Computed values

compound; case; functional; remark; result
amorphous In-Zn-O with In:Zn = 1:5; "O atom (bonded to 4 Zn; 2.95 Å from the defect) at an O vacancy holding one H (charge +1; as H on metal; the missing O was bonded to 1 In and 3 Zn; nearest metals Zn at 1.9 Å, Zn at 2.0 Å, In at 2.4 Å, Zn at 2.8 Å and Zn at 3.1 Å)"; r2SCAN; "not checked against measurements; a learned potential made the glass; without the cell's charged background, about 0.2 eV higher per unit of positive charge; with the core hole its sign may differ"; "O 1s XPS binding energy shift (initial-state approximation) referenced to the mean of all O sites in the defect-free film -0.13 eV; O 1s binding energy shift without final-state effects, relative to the same atom in the absence of the defect 0.13 eV"
Si-Si bond-breaking attack of HF2⁻(aq) on the SiH2(OH)-Si(OH)3 cluster model of silicon; associative pathway, 3 additional explicit waters, etchant concentration 1 mol/L; ωB97M-V/SMD//B3LYP-D4; this method missed its lab check; "G_rel of intermediate 3 (bond cleaved, new substituent on the central atom, 25 °C, zero at isolated reactants) 51.7 kJ/mol; Gibbs energy of the fourth intermediate relative to the separated reactants (with the bond broken and a new group on the center, 25 °C) 45.4 kJ/mol; TS5 Gibbs energy minus the sum of the isolated reactant Gibbs energies (2 H transfers, T = 25 °C) 53.1 kJ/mol; Gibbs energy ΔG of the post-reactive complex relative to the reactants at infinite separation (25 °C) -147.7 kJ/mol"
gas-phase dissociative electron attachment e⁻ + Ti(CH2SiMe3)Cl3 → Ti(CH2SiMe3)Cl2 + Cl⁻; -; r2SCAN-D4//ωB97X-D3(BJ); not checked against measurements; 0 K thermochemical limit for the reaction 0.94 eV
CH2CH(ads) → CH2C(ads) + H(ads) on Si-terminated C54-phase TiSi2(111); -; RPBE//rev-vdW-DF2; not checked against measurements; reaction energy with each species adsorbed separately 0.40 eV
a-InGaZnO4 (cooling rate 270 K/ps); "O atom (bonded to 2 In and 1 Ga; 3.72 Å from the defect) at an O vacancy holding one H (charge +1; as H on metal; the missing O was bonded to 1 In, 1 Ga and 1 Zn; nearest metals Ga at 2.0 Å, In at 2.1 Å, Zn at 2.7 Å, In at 3.1 Å and Ga at 3.4 Å)"; HSE06 on r2SCAN geometries; "such values missed their lab check; a learned potential made the glass"; ¹⁷O quadrupole coupling constant (C_Q) 5.59 MHz
gaseous InCpMe2; name: (cyclopentadienyl)dimethylindium; ωB97X-D3(BJ); -; "min. In-C distance (centre to ligand) 2.125 Å; longest center-to-ligand In–C distance 3.266 Å; carbon–indium–carbon angle 132 °; smallest angle at In between C and a Cp ring centroid 96 °; largest C–In–cyclopentadienyl angle 132 °"
p(2×1)-O/Mo(110) (0.5 ML, threefold hollow); C atom (bonded to 3 H and Hf, and to 2 Mo of the surface) of intact adsorbed HfCp2Me2, adsorbed at a surface density of 0.89 × 10¹⁴ per cm²; PBEsol ΔSCF on r2SCAN+rVV10 geometries; "its lab check passed, but had no case like this; at best metastable, as a reacted form is lower"; C 1s core-electron binding energy (CEBE) from EF on a scale anchored to one measured line 284.57 eV
aqueous conversion of [NbO(NO3)(OH)2(H2O)2] (octahedral, singlet, ligand bound by 1 O) to [NbO(NO3)(OH)2(H2O)2] (pentagonal bipyramidal, singlet, ligand bound by 2 O); ligand, in any protonation state: nitrate; ωB97M-V/SMD//B3LYP-D4 with 12 explicit outer waters and a learned potential's vibrations; "not checked against measurements; unsure by about 10 kJ/mol"; standard Gibbs free energy change at 25 °C 7.0 kJ/mol
Pt(111) at a terrace loading of 8.4 F/nm²; etch step *PtF4 + *F → PtF5(g) (the Pt is an adatom, and takes F from the terrace), 1.07 nm² supercell; transition-state theory on r2SCAN+rVV10; "not checked against measurements; a higher saddle may lie on the way; its electronic state is in doubt; the products lie above the transition state"; "log10 of the rate constant for crossing the barrier (in s⁻¹) at 25 °C -0.8; log10 of the rate constant for crossing the barrier (in s⁻¹) at 250 °C 5.0; log10 of the rate constant for crossing the barrier (in s⁻¹) at 600 °C 8.1"
amorphous HfO2 with 6.7 OH/nm²; reaction FC6H4NH2 → FC6H4NH2* (which only swaps a proton with the surface), surface cell area 1.19 nm²; HSE06-D3(BJ)//r2SCAN+rVV10; "r2SCAN+rVV10 missed its lab check on barriers; a lower path may exist; one patch of a glass that a learned potential made; the saddle may be that of another motion; the step only swaps a proton, and leaves the molecule whole"; "activation barrier from the adsorbed state 1.18 eV; ΔE‡ relative to the separated reactants -0.36 eV"
nitrided SiO2 on (001) silicon; "O atom (bonded to 2 Si at 1.61 to 1.64 Å with an angle of 149°; 2.0 Å from the defect's centre; 0.3 Å into the amorphous SiO2 from the interface) at a regular Si-Si bond with added 2 H (charge 0; 1.3 Å into the Si from the interface) in a stack"; PBEsol ΔSCF on HSE06 geometries; "atoms' shifts narrowly missed their lab check; one small model of the interface"; "ΔBE(O 1s) vs. the interior mean of defect-free amorphous SiO2 -0.63 eV; initial-state contribution to the O 1s core-level shift relative to the mean line position inside defect-free amorphous SiO2 0.25 eV; final-state shift ΔEFS(O 1s) vs. the mean line inside a-SiO2 without the defect -0.88 eV"
an isolated pair of neutral Li and S atoms; lowest electronic state found, head-on collision, by centre-of-mass energy; scalar-relativistic ωB97M-V; not checked against measurements; "internuclear separation at closest approach for E = 1 eV 1.426 Å; internuclear separation at closest approach for E = 3 eV 1.329 Å; internuclear separation at closest approach for E = 10 eV 1.125 Å; internuclear separation at closest approach for E = 30 eV 0.846 Å; internuclear separation at closest approach for E = 100 eV 0.584 Å; internuclear separation at closest approach for E = 300 eV 0.3982 Å"
β-Si3N4(0001) surface with 6.0 NH2/nm² and 6.0 NH/nm²; "reaction N-SiH2I* + N → N-SiHI* + NH (hydrogen abstraction by a radical; following N-H* + SiH2I2 → N-SiH2I* + HI; the grafted Si is bonded to one NH of the surface), cell area 1.50 nm²"; rev-vdW-DF2//r2SCAN+rVV10; "not checked against measurements; no other adsorption site was searched"; energy change on reactant adsorption (adsorbed minus separated) -0.13 eV
aqueous-phase ligand substitution step [MoO3(C2H4NO2)(OH)]²⁻ + C2H5NO2 ⇄ [MoO3(C2H4NO2)2]²⁻ + H2O; ligand, in any protonation state: glycinate; ωB97M-V/C-PCM//B3LYP-D4 with no outer waters; not checked against measurements, and ωB97M-V/SMD's mean absolute error on binding constants is 8.1 log units; decadic logarithm of Keq at 25 °C 6.3
amorphous In-Ga-O with In:Ga = 1:2; Ga atom (bonded to 5 O at 1.86 to 2.08 Å), pristine structure from quench run 2; r2SCAN with semicore states; "such values missed their lab check; a learned potential made the glass"; ⁷¹Ga quadrupolar coupling constant C_Q -16.3 MHz
bare W(110); "surface W atom (bonded to 10 W, and to O of the adsorbate; level with the adsorbate-free surface's top heavy atom; one of 5 alike) beside reacted O3 (split into 3 × O (on W)), coverage 0.88 per nm²"; r2SCAN ΔSCF on r2SCAN+rVV10 geometries; "its lab check passed, but had no case like this; other products may be lower"; "W 4f7/2 core-electron binding energy (CEBE) from EF on a scale anchored to one measured line 31.48 eV; tungsten 4f7/2 core-electron binding energy shift (ΔCEBE) from the same level in the substrate 0.08 eV; initial-state term of ΔEB(W 4f7/2) relative to the substrate line 0.26 eV; core-hole screening contribution to the W 4f7/2 BE shift relative to the substrate signal -0.18 eV"